DFT results

Q: What does QSGW give for In2GaAlP4 (space group I-42m)?
A: The least direct gap by QSGW is 2.50 eV.

Q: What does QSGW give for orthorhombic IrSBr (space group Pmmn)?
A: The least direct gap by QSGW is 1.34 eV.